Simulation summary

Zn5S4Se in Cm by DFT-r2SCAN -> calculated largest energy gap near the Fermi level 2.499 eV, calculated energy of the lowest unoccupied state relative to the highest occupied state 2.499 eV
ScGaAlInO6 in R3 by SevenNet-l3i5 (machine-learned potential) -> volume per atom 10.8 Å³/atom
Pd3Zn(0001) in P6_3/mmc, 4.5 Å film by DFT (LDA) -> near-Fermi-level density of states (DOS, window half-width ≈ 0.2 eV) 1.056 states/eV per atom
Al3As2Sb in Imm2 by PET-OMAD-S (machine-learned potential) -> lowest optical phonon frequency at Γ (imaginary shown as negative) 73.89 cm^-1
Al2PSb in R3m, (11-20) surface, 12.4 Å film by DFT-PBE -> surface formation energy 0.52 J/m^2
BiCuSeO in P4/nmm, (100) surface, 4.0 Å film by RPBE -> conduction band minimum below the vacuum level 3.31 eV
NaCd2Ga in F-43m by PBE+D3+SOC (remark: doubtful: the cell and its end members may not have kept one structure) -> mixing energy relative to NaCd3 and NaGa3 in the Fm-3m structure -0.080 meV atom⁻¹
NaCl-type LuS, yttrium substitutional on lutetium (Y_Lu), 1 in 16 by DFT-r2SCAN -> near-Fermi-level density of states (DOS, window half-width ≈ 0.4 eV) 0.390 states/eV per atom
MgCd2Zn3O6 in Cm, neutral cadmium-on-zinc antisite (Cd_Zn) (site 1 of 3), 36-atom cell, from the pure elements by DFT-r2SCAN -> ΔEf 1.10 eV
LaSi2TaO8 in I-4m2 by DFT-PBE -> calculated largest energy gap near the Fermi level 3.078 eV, calculated energy of the lowest unoccupied state relative to the highest occupied state 3.078 eV
ScSi2TaO8 in I-4m2, antimony substitutional on silicon (Sb_Si) (site 2 of 2), 1 in 6 by DFT-PBE -> cell spin magnetic moment 0.999 μB, highest spin magnetic moment among all atomic sites 0.187 μB
rutile VO2 in P42/mnm by DFT-PBEsol -> lattice parameter along the a axis 4.540 Å, lattice constant c 2.806 Å, density ρ 4.762 g/cm³, ⟨dNN⟩ 1.907 Å, shortest interatomic distance 1.907 Å [measured: a = 4.54 Å (rutile, X-ray diffraction), density 4.65 g/cm³ (tetragonal, theoretical density)]
Pt4SSe7 in Pm, 2D form, 1 layer by PBE+D3(BJ) -> cleavage energy 0.63 J/m^2
ScTe2Sb3Se(11-20) in R3m, 8.3 Å film by DFT-PBE -> conduction band minimum below the vacuum level 4.18 eV
YFe2Si2(100) in I4/mmm, 9.8 Å film by DFT-r2SCAN (remark: doubtful) -> WF 4.43 eV
BaZrO3 in P4/mmm, neutral O vacancy (site 1 of 2), under +1.5% of biaxial strain in the (001) plane, 30-atom cell, from the pure elements by DFT-PBE -> ΔEf 6.44 eV